DFT results

Task: estimate the DFT (r2SCAN) result for orthorhombic NiLaSi3 (Cmmm).
Answer: product of resistivity and electron mean free path along the least favourable axis 52.9 ×10⁻¹⁶ Ω m²

Q: What does DFT (r2SCAN) give for orthorhombic NiCoZr6 (Amm2)?
A: The product of resistivity and electron mean free path along the least favourable axis is 30.6 ×10⁻¹⁶ Ω m².

Q: What does DFT (r2SCAN) give for hexagonal Sn2In3AuCa3 (P-62m)?
A: The product of resistivity and electron mean free path along the least favourable axis is 44.6 ×10⁻¹⁶ Ω m².

Task: estimate the DFT (r2SCAN) result for orthorhombic Ni5Y2P3 (Cmc2_1).
Answer: product of resistivity and electron mean free path along the least favourable axis 79.1 ×10⁻¹⁶ Ω m²

Task: estimate the DFT (r2SCAN) result for Zr6NbBi2 (P-62m).
Answer: product of resistivity and electron mean free path along the least favourable axis 28.9 ×10⁻¹⁶ Ω m²

Q: What does DFT (r2SCAN) give for Pd4Zn2InSn (P4/mmm)?
A: The product of resistivity and electron mean free path along the least favourable axis is 10.0 ×10⁻¹⁶ Ω m².

Q: What does DFT (r2SCAN) give for orthorhombic Sr2LiGe3 (Fddd)?
A: The product of resistivity and electron mean free path along the least favourable axis is 251 ×10⁻¹⁶ Ω m².

Task: estimate the DFT (r2SCAN) result for monoclinic Mn2La2Si2C (C2/m).
Answer: product of resistivity and electron mean free path along the least favourable axis 45.0 ×10⁻¹⁶ Ω m²

Q: What does DFT (r2SCAN) give for tetragonal Ga3Zn4CuSr2 (P-4m2)?
A: The product of resistivity and electron mean free path along the least favourable axis is 22.2 ×10⁻¹⁶ Ω m².

Task: estimate the DFT (r2SCAN) result for YNi2Cu3 (P6/mmm).
Answer: product of resistivity and electron mean free path along the least favourable axis 18.1 ×10⁻¹⁶ Ω m²

Task: estimate the DFT (r2SCAN) result for tetragonal ZnPt2 (I4/mmm).
Answer: product of resistivity and electron mean free path along the least favourable axis 12.1 ×10⁻¹⁶ Ω m²

Q: What does DFT (r2SCAN) give for monoclinic Pd4Y3Ge6 (P2_1/m)?
A: The product of resistivity and electron mean free path along the least favourable axis is 46.3 ×10⁻¹⁶ Ω m².

Task: estimate the DFT (r2SCAN) result for La2Ir4Ga3Sb (P-4m2).
Answer: product of resistivity and electron mean free path along the least favourable axis 53.1 ×10⁻¹⁶ Ω m²

Q: What does DFT (r2SCAN) give for tetragonal Ga2Pt2NiFeTi2 (P-4m2)?
A: The product of resistivity and electron mean free path along the least favourable axis is 18.0 ×10⁻¹⁶ Ω m².

Task: estimate the DFT (r2SCAN) result for tetragonal Mg3Sc5 (P4/mmm).
Answer: product of resistivity and electron mean free path along the least favourable axis 318 ×10⁻¹⁶ Ω m²

Q: What does DFT (r2SCAN) give for orthorhombic Ga6Fe6Gd (Immm)?
A: The product of resistivity and electron mean free path along the least favourable axis is 27.8 ×10⁻¹⁶ Ω m² and the spin polarisation of the current is 66 %.

Q: What does r²SCAN+rVV10 give for tetragonal MgSr2BaO (P4/mmm)?
A: The product of resistivity and electron mean free path along the least favourable axis is 27.6 ×10⁻¹⁶ Ω m².

Q: What does DFT (r2SCAN) give for hexagonal Al3MnHf3Ge2 (P-62m)?
A: The product of resistivity and electron mean free path along the least favourable axis is 32.1 ×10⁻¹⁶ Ω m².

Task: estimate the DFT (r2SCAN) result for tetragonal ZnRh3Y2Si4 (P-4m2).
Answer: product of resistivity and electron mean free path along the least favourable axis 28.8 ×10⁻¹⁶ Ω m²

Task: estimate the DFT (r2SCAN) result for orthorhombic Ru2PrB2 (Fddd).
Answer: product of resistivity and electron mean free path along the least favourable axis 31.3 ×10⁻¹⁶ Ω m²

Q: What does DFT (r2SCAN) give for rhombohedral Co3Zr2Ge2 (R3m)?
A: The product of resistivity and electron mean free path along the least favourable axis is 32.2 ×10⁻¹⁶ Ω m².

Task: estimate the DFT (r2SCAN) result for tetragonal Ir9NiW2 (P4/mmm).
Answer: product of resistivity and electron mean free path along the least favourable axis 19.9 ×10⁻¹⁶ Ω m²

Task: estimate the DFT (r2SCAN) result for orthorhombic OsSc3C3 (Cmcm).
Answer: product of resistivity and electron mean free path along the least favourable axis 32.9 ×10⁻¹⁶ Ω m²

Task: estimate the r²SCAN+rVV10 result for Lu6MoSb2 (P-62m).
Answer: product of resistivity and electron mean free path along the least favourable axis 180 ×10⁻¹⁶ Ω m²